{"compound": "Mn4Sc4Si3Ge", "space_group": "Pm", "method": "HISS", "remark": "doubtful: it includes the strain energy of another functional's geometry", "excess enthalpy over a mechanical mixture of Pnma ScMnSi and Pnma ScMnGe [meV atom⁻¹]": -1.663}